Calculated properties

| formula | symmetry | functional | result |
|---|---|---|---|
| HoV6Sn6 | P6/mmm | r2SCAN | electronic DOS at the Fermi energy 0.30 per eV per atom |
| Mg4Ni5Bi4 | R3m | r2SCAN | formation energy -0.14 eV per atom |
| holmium copper oxide (Ho2Cu2O5) | Pna21 | r2SCAN | elastic stiffness constant C11 230 GPa; elastic stiffness constant C12 79.7 GPa; elastic stiffness constant C13 115 GPa; elastic stiffness constant C22 206 GPa; elastic stiffness constant C23 89.8 GPa; elastic stiffness constant C33 227 GPa |
| strontium palladium silicide (Sr2Pd3Si5) | Ibam | r2SCAN | ρλ along the worst axis 29.1 ×10⁻¹⁶ Ω m² |
| Ce2N2S | P-3m1 | r2SCAN | mean Ce Bader volume 17.2 Å³; mean N Bader volume 14.3 Å³; mean S Bader volume 25.8 Å³ |
| C14H8Mn2MoN12 | P-1 | r2SCAN+rVV10 | m_e* along a 1.6 mₑ; electron effective mass at 9° from the normal to the ac plane 4.1 mₑ; effective mass of electrons along the ab-plane normal 48 mₑ |
| nordenskiöldine (CaSnB2O6) | - | r2SCAN | compression modulus 129 GPa |
| Ba2Au3ZnIn4 intermetallic | P-4m2 | r2SCAN | number of 5p electrons per barium atom in filled states 6.0; occupied Ba 5p band center relative to the Fermi level -13.71 eV; number of 5d electrons per gold atom in filled states 9.7; occupied Au 5d band center relative to the Fermi level -4.69 eV; number of 3d electrons per zinc atom in filled states 10; occupied Zn 3d band center relative to the Fermi level -7.38 eV |
| Y2Cu3ZnGa4 | P-4m2 | r2SCAN | unscreened Drude ħω_p 5.81 eV; minimum Drude plasma frequency over polarization directions 5.53 eV; lowest plasmon excitation energy 13.96 eV; −ε_1/ε_2 at 633 nm 0.50; percentage of solar radiation absorbed by an opaque slab 37 %; VLT (10 nm film) 35 % |
| palladium gold germanide (Pd6Au5Ge) | Immm | r2SCAN | interband contribution to ε_2 at 0.5 eV 56; interband contribution to ε_2 at 0.75 eV 34; interband contribution to ε_2 at 1 eV 37; interband contribution to ε_2 at 1.25 eV 34; interband contribution to ε_2 at 1.5 eV 28; interband contribution to ε_2 at 2 eV 17 |
| Ni2Pt9Zn intermetallic | P4/mmm | r2SCAN | mean Bader effective charge Q_B of Ni 0.55 e; mean Bader effective charge Q_B of Pt -0.21 e; mean Bader effective charge Q_B of Zn 0.81 e |
| chromium zirconium fluoride (CrZrF6) | I4/mmm | r2SCAN+U | energy separation to the next valence band of the same spin 1.14 eV |